Computed values

Formula; Symmetry; System; Method; Mean distance between the cadmium site and the 12 closest atoms [Å]
CoCd2TeO6; Fm-3m; on the lattice of CoPb2TeO6; PBE; 2.862